crystal	symmetry	case	functional	remark	result
Mn2AlSi	No. 139	(100) slab, 5.6 Å slab	AM05	-	electronic density of states near the Fermi level (within about 0.2 eV) 0.681 states/eV per atom; spin polarization P close to the Fermi level -8.76 %; largest on-site spin moment 3.145 μB
Sc2Mn2Ga2C	No. 12	(100) slab, 4.3 Å slab	DFT (PBEsol)	-	electronic density of states near the Fermi level (within about 0.2 eV) 0.755 states/eV per atom; spin polarization P close to the Fermi level 30.89 %; largest on-site spin moment 3.011 μB
NbPtS2Se2	Pm	sheet, 2 layers	r2SCAN+D3(BJ)	-	electronic density of states near the Fermi level (within about 0.2 eV) 0.527 states/eV per atom
YInBi2	No. 123	(110) slab, 8.8 Å slab	WC	doubtful	electronic density of states near the Fermi level (within about 0.2 eV) 0.519 states/eV per atom
Ca2RhZn3	No. 194	(10-10) slab, 9.2 Å slab	DFT (PBEsol)	-	electronic density of states near the Fermi level (within about 0.2 eV) 0.568 states/eV per atom
LaRhNiSnAs	No. 129	(100) slab, 12.8 Å slab	optPBE-vdW	-	electronic density of states near the Fermi level (within about 0.2 eV) 0.701 states/eV per atom
NbCo5	No. 65	(100) slab, 7.1 Å slab	SCAN+rVV10	-	electronic density of states near the Fermi level (within about 0.2 eV) 0.619 states/eV per atom; spin polarization P close to the Fermi level -12.76 %; largest on-site spin moment 1.845 μB
1T-PdSe2	No. 164	(11-20) slab, 5.6 Å slab	DFT-LDA	-	electronic density of states near the Fermi level (within about 0.2 eV) 0.465 states/eV per atom
Rh2Ge	-	(100)-cut slab, ≈11-Å-thick layer	HSEsol	-	electronic density of states near the Fermi level (within about 0.2 eV) 0.490 states/eV per atom
HfTi2Sb	-	(001)-cut slab, thickness: approx. 8 Å, indexing: ordered cell	hybrid DFT (HSE06)	-	electronic density of states near the Fermi level (within about 0.2 eV) 0.809 states/eV per atom
Hf2RuRh	No. 123	(110) slab, 9.1 Å slab	vdW-DF3-opt2	-	electronic density of states near the Fermi level (within about 0.2 eV) 0.483 states/eV per atom
Ti3MoC3	No. 63	(001) slab, 6.4 Å slab	hybrid DFT (HSE06)	-	electronic density of states near the Fermi level (within about 0.2 eV) 0.273 states/eV per atom
HfZrCuSi4	-	(001)-cut slab, thickness: approx. 7 Å, indexing: ordered cell	DFT (r2SCAN)	-	electronic density of states near the Fermi level (within about 0.2 eV) 0.397 states/eV per atom
Mg2LaSnGe	-	(100)-cut slab, ~9 Å thick, outermost Mg replaced by Al	DFT (r2SCAN)	-	electronic density of states near the Fermi level (within about 0.2 eV) 0.496 states/eV per atom
Sc2Pd2Ga	No. 71	(001) slab, 11.5 Å slab	PBEsol+D3(BJ)+SOC	-	electronic density of states near the Fermi level (within about 0.2 eV) 0.685 states/eV per atom
Mn2Pd3	I4/mmm	(101) surface, 9.0 Å film	DFT (r2SCAN)	not the ground state	electronic density of states near the Fermi level (within about 0.2 eV) 0.370 states/eV per atom; spin polarization P close to the Fermi level -23.23 %; largest on-site spin moment 4.411 μB
HfZrCSi	P4/mmm	(110) surface, 7.5 Å film	MS-B86bl	-	electronic density of states near the Fermi level (within about 0.2 eV) 0.265 states/eV per atom
FeSb2O6	No. 136	(100) slab, 4.7 Å slab	DFT (PBEsol)	-	electronic density of states near the Fermi level (within about 0.2 eV) 0.183 states/eV per atom; spin polarization P close to the Fermi level -48.73 %
ZrCoC	No. 189	(10-10) slab, 15.4 Å slab	DFT (PBEsol)	-	electronic density of states near the Fermi level (within about 0.2 eV) 0.647 states/eV per atom; spin polarization P close to the Fermi level 11.78 %; largest on-site spin moment 0.568 μB
V5Cr3	-	(110)-cut slab, ~8 Å thick, outermost Cr replaced by Fe	DFT (r2SCAN)	-	electronic density of states near the Fermi level (within about 0.2 eV) 0.978 states/eV per atom
Ba3Al2Ge2	No. 71	-	DFT (PBEsol)	-	electronic density of states near the Fermi level (within about 0.2 eV) 0.511 states/eV per atom; G_Hill 21.46 GPa; E_Hill 53.67 GPa; Hill-averaged Poisson ratio 0.250; polycrystalline P-wave velocity 3.714 km/s; isotropic aggregate VS 2.143 km/s
La2ScGe2	-	(100)-cut slab, around 8 Å in thickness, indices relative to the ordered structure's axes, outermost La exchanged for Ce	DFT (PBEsol)	-	electronic density of states near the Fermi level (within about 0.2 eV) 2.464 states/eV per atom; spin polarization P close to the Fermi level 71.93 %; largest on-site spin moment 0.985 μB
Ti4Fe5Ga	No. 123	(110) slab, 4.1 Å slab	r2SCAN+rVV10	doubtful	electronic density of states near the Fermi level (within about 0.2 eV) 0.839 states/eV per atom; spin polarization P close to the Fermi level -37.40 %; largest on-site spin moment 2.490 μB
Sr3InAlSi2	Imm2	(010) surface, 11.9 Å film	HSE12s	-	electronic density of states near the Fermi level (within about 0.2 eV) 0.368 states/eV per atom
Mn2Hg5	No. 127	(100) slab, 14.6 Å slab	HSEsol	-	electronic density of states near the Fermi level (within about 0.2 eV) 0.345 states/eV per atom; spin polarization P close to the Fermi level -26.10 %; largest on-site spin moment 4.519 μB
ordered Hf0.5Zr0.5TaSi	No. 107	(100) slab, 7.6 Å slab	r2SCAN+SOC	-	electronic density of states near the Fermi level (within about 0.2 eV) 0.896 states/eV per atom
BaSr	P-3m1	-	DFT (r2SCAN)	-	electronic density of states near the Fermi level (within about 0.2 eV) 1.514 states/eV per atom; average band velocity magnitude at EF 2.196 10⁵ m/s
Ni4Al	-	(001)-cut slab, ~7 Å thick, outermost Al replaced by Ga	DFT (PBEsol)	-	electronic density of states near the Fermi level (within about 0.2 eV) 1.373 states/eV per atom; spin polarization P close to the Fermi level -40.68 %; largest on-site spin moment 0.302 μB
Ti2TaSb	No. 123	(110) slab, 4.9 Å slab	SOGGA	-	electronic density of states near the Fermi level (within about 0.2 eV) 1.524 states/eV per atom
Hf5Te4	No. 87	(101) slab, 10.5 Å slab	HSEsol	-	electronic density of states near the Fermi level (within about 0.2 eV) 0.433 states/eV per atom
Co2Ge3	-	(010)-cut slab, ≈10-Å-thick layer	DFT (PBEsol)	-	electronic density of states near the Fermi level (within about 0.2 eV) 0.450 states/eV per atom
PdCuSn2	No. 164	(11-20) slab, 4.1 Å slab	DFT (PBEsol)	doubtful	electronic density of states near the Fermi level (within about 0.2 eV) 0.428 states/eV per atom